DFT results

We ran r2SCAN+rVV10 on cubic CuPd5Te8 in #216 and found that its rigidity modulus is 16.9 GPa, its Young's modulus of elasticity is 47.4 GPa, its Poisson ratio is 0.40, its D_calc is 7.72 g/cc, its bulk modulus (K) is 80.6 GPa and its universal anisotropy is 0.02.